Calculated properties

HSE06 hybrid DFT predicts that a neutral Bi vacancy in Bi2PdY6 (P31m) (27 atoms per supercell, pure elements as reference) (remark: doubtful: it includes the strain energy of another functional's geometry) has an E_f of 3.6 eV.
PET-OMAD-S (machine-learned potential) predicts that a neutral N vacancy (site 2 of 2) in Zr3ScY2N6 (C2/m) (36 atoms per supercell, pure elements as reference) has an E_f of 4.0 eV.